Computed values

reactant complex of the gas-phase abstraction Ru(CH2CHCHCH2)(PhEt) + CH3 → Ru(cyclo[C(CH2CH2)CHCHCHCHCH])(CH2CHCHCH2) + CH4, doublet; PhEt: ethylbenzene; r²SCAN-D4//ωB97X-D3(BJ) (remark: not checked against measurements); ΔH(298 K) relative to separated reactants: -0.4 kJ mol⁻¹